Simulation summary

- ilmenite-type ZnSnO3 [R-3], (0001) surface, 9.4 Å film: DFT (PBEsol) average nearest-neighbor distance ⟨dNN⟩ 1.975 Å, distance between the top and bottom atomic planes of the slab 7.257 Å, separation of the closest pair of atoms 1.886 Å
- GaInTe5 [I-4], (100) face, 7.9 Å thin film: DFT (PBE) (remark: doubtful: it includes the strain energy of another functional's geometry) surface formation energy 0.12 J/m²
- AlCHfNb [P-3m1]: r2SCAN meta-GGA E_form -0.72 eV atom⁻¹
- SnSi4C5 [R3m], neutral C-on-Si antisite (site 2 of 4), 30-atom cell: DFT (PBEsol) average outward breathing displacement of the defect's nearest neighbours -0.223 Å, maximum host-atom displacement Δr_max 0.232 Å
- MgS2SeZn2 [P3m1], neutral selenium-on-magnesium antisite, +1.5% biaxial strain in the (0001) plane of the ordered structure, 24-atom supercell: HSE06@PBE calculated maximum gap around the Fermi energy 1.835 eV, calculated highest occupied to lowest unoccupied eigenvalue gap 1.835 eV
- As4MgSi2Zn [I-4]: DFT (PBEsol) atomic volume 22.4 Å³/atom
- AlH4Li [P-43m], (110) face, 5.7 Å thin film: DFT-LDA E_vac − E_CBM 2.82 eV
- L11 CuNi [R-3m], (11-20) face, 6.2 Å thin film: DFT (PBEsol) average nearest-neighbor distance ⟨dNN⟩ 2.394 Å, distance between the top and bottom atomic planes of the slab 4.920 Å, separation of the closest pair of atoms 2.336 Å